Q: What does PET-MAD-S 1.6 (machine-learned potential) give for V3Mo3Sn2 in R32 (1/1 SL)?
A: The arithmetic mean of the Voigt and Reuss shear moduli is 89.21 GPa, the Young's modulus E in the Hill approximation is 229.2 GPa, the maximum zone-centre phonon frequency ω_max of the modelled cell is 257.4 cm-1, the polycrystalline Poisson's ratio ν (Hill average) is 0.285, the polycrystalline P-wave velocity is 5.750 km s⁻¹ and the v_t (polycrystal) is 3.155 km s⁻¹.

Q: What does PET-MAD-S 1.6 (machine-learned potential) give for TiRh4ZnCdAl in P4mm (2/2 SL)?
A: The arithmetic mean of the Voigt and Reuss shear moduli is 77.80 GPa, the Young's modulus E in the Hill approximation is 203.8 GPa, the polycrystalline Poisson's ratio ν (Hill average) is 0.310, the polycrystalline P-wave velocity is 5.426 km s⁻¹, the v_t (polycrystal) is 2.848 km s⁻¹ and the Debye temperature (elastic) is 390.0 K.

Q: What does PET-OMat-S (machine-learned potential) give for PdAuIn3 in P2/c (2/2 SL)?
A: The arithmetic mean of the Voigt and Reuss shear moduli is 17.27 GPa, the Young's modulus E in the Hill approximation is 47.68 GPa, the polycrystalline Poisson's ratio ν (Hill average) is 0.380, the polycrystalline P-wave velocity is 3.028 km s⁻¹, the v_t (polycrystal) is 1.330 km s⁻¹ and the Debye temperature (elastic) is 159.5 K.

Task: estimate the PET-OMat-S (machine-learned potential) result for Cr2CN in P-6m2 (1 + 1 superlattice).
Answer: arithmetic mean of the Voigt and Reuss shear moduli 217.9 GPa, Young's modulus E in the Hill approximation 530.2 GPa, maximum zone-centre phonon frequency ω_max of the modelled cell 700.8 cm-1, polycrystalline Poisson's ratio ν (Hill average) 0.217, polycrystalline P-wave velocity 9.599 km s⁻¹ and v_t (polycrystal) 5.772 km s⁻¹

Q: What does SevenNet-l3i5 (machine-learned potential) give for TaZn2Tl in P4/mmm?
A: The arithmetic mean of the Voigt and Reuss shear moduli is 13.96 GPa, the Young's modulus E in the Hill approximation is 39.94 GPa, the C11 is 119.1 GPa, the C12 is 66.61 GPa, the C13 is 95.64 GPa and the C33 is 124.5 GPa.

Task: estimate the MACE-MPA-0 (machine-learned potential) result for Cr3Fe3N2 in P321 (1/1 SL).
Answer: arithmetic mean of the Voigt and Reuss shear moduli 106.4 GPa, Young's modulus E in the Hill approximation 272.4 GPa, maximum zone-centre phonon frequency ω_max of the modelled cell 531.2 cm-1, polycrystalline Poisson's ratio ν (Hill average) 0.281, polycrystalline P-wave velocity 6.774 km s⁻¹ and v_t (polycrystal) 3.742 km s⁻¹

Task: estimate the EAM (force field) result for MoNi3Cu2Pd2 in Pm (2/2 SL).
Answer: arithmetic mean of the Voigt and Reuss shear moduli 39.75 GPa, Young's modulus E in the Hill approximation 107.8 GPa, polycrystalline Poisson's ratio ν (Hill average) 0.355, polycrystalline P-wave velocity 4.271 km s⁻¹, v_t (polycrystal) 2.022 km s⁻¹ and Debye temperature (elastic) 287.6 K

Q: What does PET-MAD-S 1.6 (machine-learned potential) give for Cu4TiGeS6 in Cm?
A: The arithmetic mean of the Voigt and Reuss shear moduli is 24.15 GPa, the Young's modulus E in the Hill approximation is 65.76 GPa, the maximum zone-centre phonon frequency ω_max of the modelled cell is 416.7 cm-1, the polycrystalline Poisson's ratio ν (Hill average) is 0.361, the polycrystalline P-wave velocity is 5.109 km s⁻¹ and the v_t (polycrystal) is 2.379 km s⁻¹.

Task: estimate the PET-OMAD-S (machine-learned potential) result for PdAgAuSe in C2/m (2/2 SL).
Answer: arithmetic mean of the Voigt and Reuss shear moduli 16.44 GPa, Young's modulus E in the Hill approximation 46.59 GPa, polycrystalline Poisson's ratio ν (Hill average) 0.417, polycrystalline P-wave velocity 3.164 km s⁻¹, v_t (polycrystal) 1.194 km s⁻¹ and Debye temperature (elastic) 154.9 K

Q: What does LDA give for AgGaSe2 in P-4m2?
A: The arithmetic mean of the Voigt and Reuss shear moduli is 19.61 GPa, the Young's modulus E in the Hill approximation is 53.61 GPa, the C11 is 96.11 GPa, the C12 is 39.52 GPa, the C13 is 60.51 GPa and the C33 is 94.28 GPa.

Task: estimate the PET-OMat-S (machine-learned potential) result for Sr2MnZnO2Se2 in P3m1.
Answer: arithmetic mean of the Voigt and Reuss shear moduli 25.50 GPa, Young's modulus E in the Hill approximation 66.18 GPa, C11 93.06 GPa, C12 42.01 GPa, C13 36.65 GPa and C33 76.91 GPa

Q: What does PET-OMat-S (machine-learned potential) give for YScAu2Cd2 in P4/mmm (1/1 SL)?
A: The arithmetic mean of the Voigt and Reuss shear moduli is 25.88 GPa, the Young's modulus E in the Hill approximation is 69.94 GPa, the C11 is 94.29 GPa, the C12 is 76.16 GPa, the C13 is 60.02 GPa and the C33 is 125.5 GPa.